According to DFT (PBE), Hf2Zr3O10 (space group I4/mmm, #139) (+3% (001) biaxial strain, out-of-plane dimension fixed) has an average distance from each atom to its closest neighbor of 2.249 Å, a shortest center-to-vertex distance in the Zr coordination polyhedron of 2.256 Å and a maximum first-shell bond length around zirconium of 2.258 Å.

According to PET-OMat-S (machine-learned potential), CoPt3Cu2 (space group P3m1) (-1.5% biaxial strain in the (11-20) plane) has a V/N of 14 Å^3/atom.

According to GW (G₀W₀@PBE), RbSnI3 (space group Pm-3m) has a theoretical minimum direct energy gap of 0.755 eV.

According to SevenNet-0+D3(BJ) (machine-learned potential), InAlO3 (space group P6_3/mmc, #194) (at 4.5 GPa) has a V/N of 11 Å^3/atom.

According to MACE-MPA-0 (machine-learned potential), YIn2Ga9N12 (space group P1, #1) ((010) biaxial strain, ε = +1.5%) has an elastic strain energy of 4.493 meV atom⁻¹ and an average of the two in-plane principal stresses (tension taken as positive) of 3.677 GPa.

According to GFN1-xTB (tight binding), WMoS4 (space group P-6m2, #187) ((0001) biaxial strain, ε = +2.25%) (remark: doubtful: it relaxed to a cell whose proportions differ from the given one's by over 8%; without LO-TO splitting) has a highest-frequency Γ mode without LO–TO splitting of 429 cm⁻¹.

At the r2SCAN meta-GGA level, TaNi (space group Pm-3m, #221) (at the lattice parameters of TaRu) shows a theoretical bandgap energy of 0.0 eV.

At the MACE-MPA-0 (machine-learned potential) level, ZnSc2O4 (space group Fd-3m) shows a G_Hill of 70.01 GPa, an aggregate Young's modulus Y (VRH) of 183.0 GPa, a stiffness matrix element C11 of 224.4 GPa, a stiffness matrix element C12 of 124.5 GPa, a stiffness matrix element C44 of 87.81 GPa and a VRH Poisson's ratio of 0.307.

According to PBE+D3(BJ), Bi4SSeTe4 (space group C2/m, #12) (at 4 GPa) has a maximum first-shell bond length around sulfur of 2.954 Å and a relative change in volume ΔV/V0 of -7.687 %.

At the MACE-MPA-0 (machine-learned potential) level, LiPS2 (space group P-3m1, #164) shows an enthalpy of formation of -0.4 eV/atom.

According to PBE+D3(BJ), Ga4Se3S (space group R3m, #160) has an enthalpy of formation of -0.6 eV/atom.

At the SevenNet-0+D3(BJ) (machine-learned potential) level, LaSi2TaO8 (space group I-4m2, #119) (at 5 GPa) (remark: without LO-TO splitting) shows a highest-frequency Γ mode without LO–TO splitting of 1063 cm⁻¹.